DFT results

- Sr₅BaO₆ (C2/m, #12), S_O defect (site 1 of 2), 1 in every 18 substituted: N12 calculated maximum bandgap in the neighbourhood of the Fermi energy 2.917 eV, calculated energy separation between the highest filled and lowest empty states 2.917 eV
- RhTi₂ (001) (I4/mmm, #139), 4.8-Å-thick slab: HSEsol E_vac − EF 3.78 eV
- Ge₂Bi₂Se₅ (010) (Cm, #8), 11.5-Å-thick slab: optB86b-vdW (remark: doubtful: it includes the strain energy of another functional's geometry) γ_surf 0.33 J/m²
- TiTaW (P3m1), (11-20) surface, 6.8 Å film: DFT-r2SCAN γ_surf 2.66 J/m²
- Nb₂B₃ (001) (Cmcm, #63), 9.3-Å-thick slab: optPBE-vdW density of states within about 0.2 eV of the Fermi energy 0.309 states/eV per atom
- AuScOSe (P2₁, #4), neutral V_Sc defect (site 2 of 2), periodic cell with 32 atoms: DFT-r2SCAN average nearest-neighbor outward relaxation at the defect site 0.200 Å, largest displacement of a host atom 1.397 Å
- Bi2Te3-type In₂Te₃ (R-3m, #166): r²SCAN+D3(BJ) a-axis length 4.268 Å, length of lattice vector c 29.34 Å [lab value: a = 4.27, c = 29.65 Å (tetradymite type, high-pressure phase)]
- MnGaGe (P4/nmm), Co substituting for Ge, 1 in 8: DFT-PBEsol substitutional energy 0.18 eV
- Mg3RuZn8 (P3m1): AM05 density of states within about 0.4 eV of the Fermi energy 0.252 states/eV per atom
- Ga₂AlCu₂Sc (Cccm, #66): r²SCAN+SOC density of states within about 0.4 eV of the Fermi energy 0.276 states/eV per atom
- MoAs₂ (C2/m, #12), Ca_Mo defect, with 16.7% calcium: DFT (LDA) density of states within about 0.4 eV of the Fermi energy 0.376 states/eV per atom
- CrFeSi (F-43m), (110) surface, 16.8 Å film: DFT-PBEsol γ_surf 3.03 J/m²